DFT results

With DFT-LDA, we obtain for a two-dimensional crystal of PtPdSe4 [#12] (2 layers) an electronic density of states near the Fermi level (within about 0.2 eV) of 0.355 states/eV per atom.